Compound, Space group, Method, ΔH_mix relative to Ta₂O₅ (Pbam) and Nb₂O₅ (Pbam) [meV/atom]
orthorhombic TaNbO₅, No. 26, DFT-PBEsol, 1.175